Computed values

compound & space group & case & functional & remark & result \\
\hline
AuGaSe2 & P42/m & - & r²SCAN+rVV10 & - & dω/dP of the highest-frequency phonon 2.9 cm-1/GPa; Grüneisen constant of the highest-frequency vibration 0.15; minimum mode Grüneisen parameter γ_min (ω ≥ 50 cm-1) -1.0; B_0 15 GPa \\
Ba6O18W3Y2 & R-3m & p-type carriers & HSE06+SOC & - & thermoelectric power (TEP) at 600 K with doping of 1e+18 per cubic centimetre 830 uV/K; thermoelectric power (TEP) at 600 K with doping of 1e+19 per cubic centimetre 631 uV/K; thermoelectric power (TEP) at 600 K with doping of 1e+20 per cubic centimetre 433 uV/K; thermoelectric power (TEP) at 600 K with doping of 1e+21 per cubic centimetre 238 uV/K \\
AgSTl & Pnma & electron transport & r²SCAN+SOC & The undoped crystal's own electrons and holes change the coefficient by 10 μV/K or more up to 10¹⁸ per cm³ at 600 K and up to 10¹⁹ at 900 K, and the second set's often at heavier doping and lower temperature too. Those values hang on the gap, and on giving electrons and holes the same relaxation time. r2SCAN usually makes a gap too narrow. HSE06 gives these bands a gap of 0.98 eV & highest power factor normalised by the relaxation time at 300 K with a Seebeck coefficient of magnitude no less than 100 microvolts per K 3.7 ×10¹⁰ W/(m K² s); highest power factor normalised by the relaxation time at 600 K with a Seebeck coefficient of magnitude no less than 100 microvolts per K 9.0 ×10¹⁰ W/(m K² s); highest power factor normalised by the relaxation time at 900 K with a Seebeck coefficient of magnitude no less than 100 microvolts per K 41 ×10¹⁰ W/(m K² s) \\
Ga3AlN4 & Cm & at 600 K & r2SCAN meta-GGA & - & size of cubic forces relative to harmonic forces in per cent for classical thermal motion 19; percentage contribution of four-phonon processes to the scattering of heat-carrying phonons 7; coherence contribution to lattice thermal conductivity in percent 0.00 \\
BiO3Sr & C2/m & electron transport & r²SCAN+SOC & The undoped crystal's own electrons and holes change the coefficient by 10 μV/K or more up to 10¹⁸ per cm³ at 600 K and up to 10¹⁹ at 900 K, and the second set's often at heavier doping and lower temperature too. Those values hang on the gap, and on giving electrons and holes the same relaxation time. r2SCAN usually makes a gap too narrow. HSE06 gives these bands a gap of 0.97 eV & thermoelectric power (TEP) at 600 K with doping of 1e+18 per cubic centimetre -411 uV/K; thermoelectric power (TEP) at 600 K with doping of 1e+19 per cubic centimetre -297 uV/K; thermoelectric power (TEP) at 600 K with doping of 1e+20 per cubic centimetre -140 uV/K; thermoelectric power (TEP) at 600 K with doping of 1e+21 per cubic centimetre -61 uV/K \\
CsS2Tm & R-3m & - & r²SCAN+rVV10 & - & Cs phonon band center 68 cm⁻¹; Tm phonon band center 106 cm⁻¹; S phonon band center 225 cm⁻¹ \\
InSbSe & Cm & - & HSE06+SOC & - & Seebeck coefficient at zero doping and T = 900 K -393 uV/K \\
SnTe4Y2 & C2/m & electron transport & r²SCAN+SOC & The undoped crystal's own electrons and holes change the coefficient by 10 μV/K or more up to 10¹⁸ per cm³ at 600 K and up to 10¹⁹ at 900 K, and the second set's often at heavier doping and lower temperature too. Those values hang on the gap, and on giving electrons and holes the same relaxation time. r2SCAN usually makes a gap too narrow. HSE06 gives these bands a gap of 0.77 eV & thermoelectric power (TEP) at 600 K with doping of 1e+18 per cubic centimetre -544 uV/K; thermoelectric power (TEP) at 600 K with doping of 1e+19 per cubic centimetre -400 uV/K; thermoelectric power (TEP) at 600 K with doping of 1e+20 per cubic centimetre -213 uV/K; thermoelectric power (TEP) at 600 K with doping of 1e+21 per cubic centimetre -61 uV/K \\
BaReH9 (barium nonahydridorhenate) & P63/mmc & electron transport & HSE06+SOC & - & thermoelectric power (TEP) at 600 K with doping of 1e+18 per cubic centimetre -640 uV/K; thermoelectric power (TEP) at 600 K with doping of 1e+19 per cubic centimetre -443 uV/K; thermoelectric power (TEP) at 600 K with doping of 1e+20 per cubic centimetre -252 uV/K; thermoelectric power (TEP) at 600 K with doping of 1e+21 per cubic centimetre -110 uV/K \\
H3NO6Sr2 & P-62m & - & r2SCAN meta-GGA & - & one-dimensional r.m.s. amplitude of vibration of strontium atoms at 0 K 0.042 angstrom; one-dimensional r.m.s. amplitude of vibration of nitrogen atoms at 0 K 0.057 angstrom; one-dimensional r.m.s. amplitude of vibration of hydrogen atoms at 0 K 0.152 angstrom; one-dimensional r.m.s. amplitude of vibration of oxygen atoms at 0 K 0.074 angstrom \\
S5SeSr6 & C2/m & - & r²SCAN+rVV10 & - & formation energy relative to the convex hull 4 meV/atom; cohesion energy 4.95 eV/atom; D_calc 3.82 g cm⁻³ \\
double perovskite CdO6Sr2Te & - & - & r2SCAN meta-GGA & - & strongest IR peak position 388 cm⁻¹; intensity of the strongest IR band 874 km/mol; combined IR intensity of all vibrational modes 6341 km/mol; highest longitudinal-optic (LO) polar mode frequency 716 cm⁻¹ \\
LaInO3 (lanthanum indate) & P21/m & at 300 K & r2SCAN meta-GGA & - & phonon frequency at 50% of cumulative κ_lat (grain size 100 nm) 71 cm⁻¹; phonon frequency at 90% of cumulative κ_lat (grain size 100 nm) 211 cm⁻¹ \\
K3P2Sc & Ibam & - & r²SCAN+rVV10 & - & K phonon band center 104 cm⁻¹; Sc phonon band center 221 cm⁻¹; P phonon band center 207 cm⁻¹ \\
KNaNbO5Pr & P4/nmm & - & r2SCAN meta-GGA & - & one-dimensional r.m.s. amplitude of vibration of potassium atoms at 0 K 0.070 angstrom; one-dimensional r.m.s. amplitude of vibration of sodium atoms at 0 K 0.059 angstrom; one-dimensional r.m.s. amplitude of vibration of praseodymium atoms at 0 K 0.033 angstrom; one-dimensional r.m.s. amplitude of vibration of niobium atoms at 0 K 0.033 angstrom; one-dimensional r.m.s. amplitude of vibration of oxygen atoms at 0 K 0.060 angstrom \\
wurtzite-derived N3PZn2 & - & electron transport & PBEsol on HSE06 bands & Along at least one direction, the mobility isn't converged & drift mobility along the a axis at 300 K 300 cm2/V·s; b-axis drift mobility (300 K) 360 cm2/V·s; 300 K charge-carrier drift mobility parallel to the c-axis 330 cm2/V·s \\